Calculated properties

| Formula | System | Theory | Remark | Result |
|---|---|---|---|---|
| O vacancy near the interface of HfO₂/SiO₂ on the Si(001) substrate | a-HfO₂, 0.9 Å from interface 3 = 2nd SiO₂/HfO₂ interface, 2×Hf, 1×Si bonded | HISS | one site in one model; one charge is only metastable; includes a wider rearrangement of the stack; its rebonding leaves an atom further out short of a bond; not converged with the cell's size; a lower structure may be missing; the same calculation in HSE06 missed its lab check | E(+2/+1) − EV, with EV of Si 1.97 eV |
| Si vacancy with 3 added H atoms near the Si₄O₅N₂/Si(001) interface | at a depth of 1.0 Å in the Si from interface 1 | r2SCAN | one site in one model; one charge is only metastable; the same calculation in HSE06 missed its lab check | E(+2/+1) − EV, with EV of Si -1.20 eV; E(0/-1) − EV, with EV of Si 0.79 eV |